| Formula | Space group | System | Theory | Remark | E_form [eV] |
|---|---|---|---|---|---|
| tetragonal tantalum chromium nitride (Ta3Cr5N4) | P4mm, no. 99 | neutral vacant Ta site (Va_Ta) (site 2 of 3), pure-element reservoirs, 48-atom supercell | GGA-PBEsol | doubtful | 3.59 |
| hexagonal rubidium molybdenum arsenide (Rb2Mo3As3) | P-6m2, no. 187 | neutral Mo on the As site (Mo_As) (site 1 of 2), pure-element reservoirs, 32-atom supercell | HSE | doubtful: it includes the strain energy of another functional's geometry | 4.16 |
| orthorhombic Zr4CO | Pnc2, no. 30 | neutral vacant Zr site (Va_Zr) (next to 2 C and 1 O), pure-element reservoirs, 24-atom supercell | GGA-PBEsol | - | 4.09 |
| monoclinic strontium calcium lead telluride (SrCaPb2Te4) | P2/m, no. 10 | neutral Cu at an interstitial site (Cu_i), pure-element reservoirs, 32-atom supercell | PET-MAD-S 1.6 (machine-learned potential) | - | 1.36 |
| rhombohedral Zr3TaC2N2 | R-3m, no. 166 | neutral vacant N site (Va_N), pure-element reservoirs, 32-atom supercell | GGA-PBEsol | - | 3.22 |
| trigonal Mg-Ta-Fe compound MgTa3Fe8 | P3m1, no. 156 | neutral vacant Fe site (Va_Fe) (site 2 of 4), pure-element reservoirs, 36-atom supercell | GGA-PBEsol | doubtful: the cells may be in different spin or electronic states, so their differences needn't come from the stated change | 2.50 |
| monoclinic Mo4S3Se3Te2 | Cm, no. 8 | neutral vacant Mo site (Va_Mo) (site 1 of 4), pure-element reservoirs, 24-atom supercell | rev-vdW-DF2 | doubtful: it relaxed to a cell whose proportions differ from the given one's by over 8% | 5.26 |
| cubic FeSeS | P2_13, no. 198 | neutral H at an interstitial site (H_i), pure-element reservoirs, 24-atom supercell | AM05 | doubtful: it includes the strain energy of another functional's geometry | 1.04 |
| orthorhombic ordered In0.5Ga0.5Sb | C222, no. 21 | neutral vacant Ga site (Va_Ga) (site 2 of 2), pure-element reservoirs, 36-atom supercell | HSE | doubtful: it includes the strain energy of another functional's geometry | 0.52 |
| trigonal titanium tin sulfide (TiSnS4) | P-3m1, no. 164 | neutral vacant S site (Va_S) (site 1 of 4), pure-element reservoirs, 36-atom supercell | PET-OMat-S+D3(BJ) (machine-learned potential) | - | 1.89 |
| Cs2AuSb | Cmcm | neutral Sb vacancy, 32-atom cell, from the pure elements | GGA-PBEsol | - | 2.51 |
| YLF (YLF) | - | neutral Y on the Li site (Y_Li), pure-element reservoirs, 24-atom supercell | r2SCAN+D3(BJ) | - | 3.41 |
| In3GaSeS3 | Pm | neutral In vacancy (next to 1 In, 2 S and 1 Se), 32-atom cell, from the pure elements | r2SCAN+D3(BJ)-ATM | doubtful: it relaxed to a cell whose proportions differ from the given one's by over 8% | 3.94 |
| tetragonal Ca-Au-Zn-Al compound Ca2Au3Zn4Al | P-4m2, no. 115 | neutral Al on the Au site (Al_Au) (5-fold site), pure-element reservoirs, 30-atom supercell | GGA-PBEsol | - | 1.06 |
| tetragonal indium gallium arsenide (InGa6As7) | I-4m2, no. 119 | neutral In on the Ga site (In_Ga) (site 3 of 3), pure-element reservoirs, 28-atom supercell | GGA-PBEsol | - | 0.37 |
| rhombohedral Sr-Mg-Y-Au compound SrMg2YAu4 | R-3m, no. 166 | neutral Au on the Mg site (Au_Mg), pure-element reservoirs, 32-atom supercell | r2SCAN+SOC | - | 0.36 |
| rhombohedral Ca-Pd-Al compound Ca2PdAl3 | R-3m, no. 166 | neutral Al on the Ca site (Al_Ca), pure-element reservoirs, 24-atom supercell | GGA-PBEsol | - | 1.25 |
| MgScZr | P4/nmm | neutral O interstitial, 24-atom cell, from the pure elements | OFR2 | doubtful: it includes the strain energy of another functional's geometry | -5.69 |
| Cs2KCdF6 | C2/m | neutral Cd interstitial, 30-atom cell, from the pure elements | r²SCAN | - | -4.45 |
| monoclinic strontium scandium titanium oxide (Sr2ScTiO6) | C2/m, no. 12 | neutral vacant O site (Va_O) (4-fold site), pure-element reservoirs, 30-atom supercell | HSE | doubtful: it includes the strain energy of another functional's geometry | -1.77 |
| orthorhombic Au-Cu compound Au5Cu3 | Cmmm, no. 65 | neutral vacant Cu site (Va_Cu) (next to 10 Au and 2 Cu), 32-site supercell, μ_Au at the Au-rich limit | r2SCAN+D4 | - | 0.40 |
| hexagonal hafnium copper silicide (Hf3Cu4Si2) | P-62m, no. 189 | neutral Hf on the Cu site (Hf_Cu) (12-fold site), pure-element reservoirs, 27-atom supercell | PET-MAD-S 1.6 (machine-learned potential) | - | 1.07 |
| monoclinic indium cobalt titanium selenide (InCoTiSe3) | P2_1/m, no. 11 | neutral Co interstitial (Co_i), pure-element reservoirs, 36-atom supercell | HSE | doubtful: it includes the strain energy of another functional's geometry | 0.22 |
| hexagonal Zr-Mn-In compound Zr6MnIn2 | P-62m, no. 189 | neutral vacant In site (Va_In), pure-element reservoirs, 27-atom supercell | MS-B86bl | doubtful: it includes the strain energy of another functional's geometry | 2.81 |
| cubic TiSiO4 (titanium orthosilicate) | F-43m, no. 216 | neutral vacant Si site (Va_Si), pure-element reservoirs, 24-atom supercell | r2SCAN+rVV10 | doubtful: it includes the strain energy of another functional's geometry | 17.62 |
| orthorhombic ordered Ge0.25Si0.75 | Pmm2, no. 25 | neutral vacant Si site (Va_Si) (next to 1 Ge and 3 Si), 32-site supercell, μ_Ge at the Ge-rich limit | GGA-PBEsol | doubtful | 3.22 |
| Hf2Nb2VC5 | R-3m | neutral C vacancy (next to 6 Hf), 40-atom cell, from the pure elements | GGA-PBEsol | - | 1.66 |
| tetragonal cesium thallium chloride (Cs4TlCl5) | I4, no. 79 | neutral Tl interstitial (Tl_i), pure-element reservoirs, 40-atom supercell | r²SCAN | - | 1.49 |
| tetragonal Ta-Nb-Mn compound TaNb2Mn3 | P4/mmm, no. 123 | neutral vacant Mn site (Va_Mn) (next to 4 Nb and 4 Ta), pure-element reservoirs, 24-atom supercell | PET-OMat-S (machine-learned potential) | - | 1.96 |
| Ti3Rh2NiGaAl2 | Amm2 | neutral Rh vacancy, 27-atom cell, from the pure elements | HSE | doubtful: it includes the strain energy of another functional's geometry | 3.96 |
| tetragonal Ca-La-Ag compound CaLa4Ag5 | P4/mmm, no. 123 | neutral Ag on the Ca site (Ag_Ca), pure-element reservoirs, 40-atom supercell | GGA-PBEsol | - | 1.00 |
| trigonal platinum tin tantalum selenide (PtSnTa2Se8) | P3m1, no. 156 | neutral vacant Ta site (Va_Ta) (site 2 of 2), pure-element reservoirs, 36-atom supercell | r2SCAN+D3(BJ) | - | 3.18 |